Simulation summary

CCSD(T)//ωB97X-D3(BJ) predicts that the fragmentation of an isolated TaO2(OH) molecule into TaO2⁻ and OH upon electron attachment (remark: not checked against measurements) has a thermochemical threshold Eth(0 K) of 2.50 eV. r²SCAN+rVV10//rev-vdW-DF2 gives CH3CO adsorbed on Si-terminated CoSi2(111) (remark: the same calculation in rev-vdW-DF2 missed its lab check) an E_form (ref. CH4(g), H2O(g), H2(g)) of 1.72 eV. r²SCAN ΔSCF on HSE06 geometries predicts that an added O atom (bonded to 1 H at 0.96 Å and 1 Si at 1.64 Å with an angle of 119°; 0.6 Å into the amorphous SiO2 from the interface) at a Si dangling bond (backed by three Si, a model of the Pb1 centre) with added OH (charge 0; 0.5 Å into the amorphous SiO2 from the interface) in a stack of SiO2/Si(001) interface (remark: atoms' shifts narrowly missed their lab check; one small model of the interface) has an O 1s binding energy shift relative to the average inside the defect-free amorphous SiO2 of -1.15 eV. RPBE gives the 83°-misoriented asymmetric (1 0 -1)/(-3 3 -2) grain boundary in C11b-phase WSi2 (remark: not checked against measurements) a grain boundary energy (γgb) of 1.61 J/m^2. r²SCAN+rVV10 predicts that the reaction C3H9OSi* + H2O → C3H10OSi + OH* at a full inhibitor layer of methoxytrimethylsilane (bound by SiMe3(OMe) + H* → SiC3H9* + CH4O; 2.5 per nm²) on amorphous HfO2 surface with an OH density of 6.7 nm⁻² (1.19 nm² surface unit cell) (remark: one patch of a glass that a learned potential made) has a H–O separation at the saddle point for the bond that forms of 1.13 Å, an O–Hf separation at the saddle point for the bond that forms of 2.08 Å, a dTS(O–H) of the bond cleaved in the reaction of 1.27 Å, a dTS(O–Hf) of the bond cleaved in the reaction of 2.43 Å, a TS imaginary frequency (lower bound) of 250 cm-1 and a ZPE correction to ETS (reference: separated reactants) of 0.01 eV. DFT (r2SCAN) gives an isolated 3.96 nm thick (110) slab of Al2Cu [I4/mcm, No. 140] ([1-1-1] transport at 300 K, 37-atomic-layer slab with two Al-terminated surfaces, each cleaved 1.35 Å above the underlying Al layer) (remark: not checked against measurements) a ballistic Landauer conductance per width of 39.1 G₀/nm, a ballistic conductance per unit area of 0.766 ×10¹⁵ S/m², a ballistic conductance per unit area relative to bulk of 0.802 and a σ/σ_bulk in the constant relaxation time approximation with τ = τ_bulk of 0.643. DFT (r2SCAN) gives a Ga atom (bonded to 4 O at 1.80 to 1.86 Å) (the lower in coupling of 2 such) in amorphous In-Ga-Zn oxide (In:Ga:Zn = 1:3:2) (defect-free, quenched sample 4) (remark: such values missed their lab check; a learned potential made the glass) a ⁷¹Ga quadrupolar coupling constant C_Q of -12.9 MHz and an EFG tensor asymmetry of 0.44. PBE0-D3(BJ)//ωB97X-D3(BJ) gives the reaction IrH2F(g) + e⁻ → IrHF⁺(g) + H(g) + 2e⁻ (remark: not checked against measurements) a thermochemical threshold Eth(0 K) of 12.42 eV. harmonic transition-state theory on r²SCAN+rVV10//rev-vdW-DF2 gives N2H4* dissociation to NH2NH* + H* on Br/Mo(110) with 6.2 Br atoms/nm² (1.12 nm² surface supercell) (remark: the same calculation in rev-vdW-DF2 missed its lab check on clean surfaces' barriers; any barrier to entering the layer is left out) a log10 γ (reaction probability per gas-phase collision with the surface, no blocking by the layer, 300 °C) of 0.0. rev-vdW-DF2 gives Ru_3/β-Si3N4(10-10) with surface NH2 and NH densities of 4.5 and 4.5 nm⁻², respectively (unreacted on the surface) (remark: the same calculation in r2SCAN+rVV10 missed its lab check; may include a change of the surface itself; rests on an intact structure that is metastable against reacting with the surface) an energy of the heaped or upright form less the flat-lying form of 0.04 eV. ωB97X-D3(BJ) predicts that gaseous TaH((CH3)3CN)(N(CH3)2)2 has a dipole moment of 2.71 D. DFT (r2SCAN) predicts that C on Ga's site in zinc-blende GaSb [F-43m] (charge +1) has a C displacement from the ideal lattice site of 0.00 Å. ωB97M-V/SMD//B3LYP-D4 gives the first transition state in the aqueous cleavage of the Si-N bond of Si(NHSiH3)2F-NHSiH3 (a cluster model of silicon nitride) by HF with HCl (3 further explicit waters, etchant at 1 mol/L, its parts already together, associative path; at this point: Si-F forms) a Wiberg bond index (WBI) for the Si-N bond to the departing group of 0.56, a net atomic charge of the silicon centre from intrinsic atomic orbitals of 1.87 e, an IAO charge on the leaving N of -0.96 e and a Wiberg bond index (WBI) for the incipient Si–F bond of 0.05. PBEsol on r²SCAN geometries gives the Nb vacancy at the unstable stacking fault for 1/2[1-11](110) slip in Nb [Im-3m, No. 229] (remark: not checked against measurements) a segregation energy at the site closest to the fault plane (negative = bound) of -0.697 eV. hybrid DFT (HSE06) gives a substitutional H impurity at the O site (H_O) in t-ZrO2 (remark: the carriers may be the host's own; a further charge may be stable; this method missed its lab check) a most positive thermodynamically stable charge state of 3 e and a minimum stable charge state of -1 e. PBE0-D3(BJ)//ωB97X-D3(BJ) predicts that the gas-phase dissociative ionization e⁻ + [Cu(iPr-amd)]2 → Cu(iPr-amd)⁺ + Cu(iPr-amd) + 2 e⁻ (iPr-amd: N,N'-diisopropylacetamidinato) (remark: not checked against measurements) has a thermochemical threshold Eth(0 K) of 10.84 eV. DFT (r2SCAN) predicts that V_O + N near the interface of a-Al2O3 on bixbyite In2O3(001) (in the bixbyite In2O3 region, d = 7.3 Å from interface 1) (remark: one site in one model; not checked against measurements) has a binding energy of N relative to a free N atom (positive if bound), charge state +2 before and after binding of 1.63 eV, a binding energy of N relative to a free N atom (positive if bound), charge state +1 before and after binding of 2.59 eV, a binding energy of N relative to a free N atom (positive if bound), charge state 0 before and after binding of 4.01 eV, a N removal energy referenced to the free atom at EF = (Ec + Ev)/2 of bixbyite In2O3 (positive if bound) of 1.84 eV and a binding energy relative to an isolated N atom with the Fermi level at the conduction band minimum of bixbyite In2O3 (positive = bound) of 3.88 eV. LDA on r²SCAN geometries gives the γ-line for a rigid shift of 1/6[11-2] on the (111) plane of GaAs [F-43m, No. 216] (slip between the closely spaced atomic planes (glide set)) (remark: not checked against measurements) an unstable stacking energy, atoms relaxed only perpendicular to the fault plane of 1358 mJ/m² and a generalized stacking fault energy (GSFE) at the end of the slip path, relaxed only normal to the fault plane of 50.9 mJ/m². PBE0-D3(BJ) gives gaseous GaCl3(OH2) a minimum Ga-Cl distance from the central atom to a ligand of 2.120 Å, a longest Ga–Cl distance from central atom to ligand of 2.142 Å, a d(Ga-O), centre to ligand of 2.079 Å, a central Ga atomic charge from intrinsic atomic orbitals of 0.82 e and a QTAIM charge on the central Ga of 1.70 e. r²SCAN+rVV10 predicts that bare Ru(10-10) with adsorbed AlMe2Cl (adsorbed without dissociation, 1.09/nm²) (remark: at best metastable, as a reacted form is lower in r2SCAN+rVV10) has a Bader charge on the adsorbate (net, positive for electron loss) of 0.35 e and a change in work function on adsorption (ΔΦ) of -0.53 eV. ωB97M-V/C-PCM//B3LYP-D4 with no outer waters predicts that the solution-phase reaction H2O2 + [Sn(OH)6]²⁻ → H2O + [Sn(HO2)(OH)5]²⁻ (solvent: water) (ligand, in any protonation state: peroxide) (remark: not checked against measurements, and ωB97M-V/SMD's mean absolute error on binding constants is 8.1 log units) has a base-10 logarithm of the equilibrium constant at 25 °C of 3.6. hybrid DFT (HSE06) predicts that an O vacancy near the interface of Hf0.5Zr0.5O2/SiO2 on Si(001) (1.8 Å into the amorphous Hf0.5Zr0.5O2 from interface 3, the second interface of SiO2 with Hf0.5Zr0.5O2, at a site bonded to 1 Hf + 1 Si) (remark: one site in one model; a metastable level; not converged with the cell's size; a lower structure may be missing; this method missed its lab check) has a thermodynamic transition level ε(+2/+1) relative to the Si valence band maximum of 0.77 eV, a depth of the (+2/+1) transition level below the Si conduction band edge of 0.35 eV, a Fermi level above the amorphous Hf0.5Zr0.5O2 VBM at which charge states +2 and +1 have equal formation energy of 4.03 eV, a thermodynamic transition level (+2/+1), energy below the conduction band minimum of amorphous Hf0.5Zr0.5O2 of 1.27 eV, a Fermi level above the amorphous SiO2 VBM at which charge states +2 and +1 have equal formation energy of 4.63 eV and a thermodynamic transition level (+2/+1), energy below the conduction band minimum of amorphous SiO2 of 2.84 eV. r²SCAN ΔSCF on r²SCAN+rVV10 geometries predicts that an O atom (in CO; bonded to C, and to Ti of the surface) of reacted CoCp(CO)2 (split into C5H5Co (on Si and Ti), CO (on Ti) and CO (on Si and Ti)) on clean C54-TiSi2(001) (coverage 0.64 × 10¹⁴ cm⁻²) (remark: its lab check passed, but had no case like this; the thin slab distorts; the surface is metastable, as it has a lower form; other products may be lower) has an O 1s core-level binding energy (CLBE, Fermi-level reference, aligned to one measured peak) of 530.57 eV. DD-PBE0 on HSE06 geometries gives Fe on Si's site in alpha-quartz SiO2 [P3221] (charge 0, spin 2, about C2 symmetry, nucleus: Fe with 4 O at 1.74 to 1.76 Å, part of the defect and with the most spin) (remark: transition-metal guests' couplings missed their lab check; the orbital term is left out, and may be large) an A_iso(⁵⁷Fe) of -16.9 MHz and an iron-57 axial hyperfine constant (A∥ − A_iso)/2 of 2.73 MHz.